{"compound": "Ga₃Ni₂CoTh₃", "space_group": "P6̄2m", "method": "DFT-r2SCAN", "total magnetic moment per atom [μB/atom]": 0.00}
{"compound": "Ga2O3", "space_group": "Pnma", "method": "r2SCAN+U", "total magnetic moment per atom [μB/atom]": 0.00}